Computed values

transition-state theory on r2SCAN+rVV10 gives the reaction O-H* + Hf(NEtMe)4 → O-Hf(NEtMe)3* + HNEtMe (Hf(NEtMe)4 = tetrakis(ethylmethylamido)hafnium) at a full inhibitor layer of butylphosphonic acid (bound by BuPO3H2 + OH* → PC4H10O3* + H2O; 3.4 per nm²) on a-SiO₂ with a surface OH coverage of 4.1 per nm² (1.45 nm² periodic slab, gas held at 10 Pa) (remark: not checked against measurements; from a constrained structure, not a true saddle; one patch of a glass that a learned potential made; the slab has a lower form; with estimated vibrations) a log10 of the prefactor of the reaction from the adsorbed state in s⁻¹ (250 °C) of 8.7 and a log10 of the rate constant of the reaction from the adsorbed state in s⁻¹ (250 °C) of -42.1.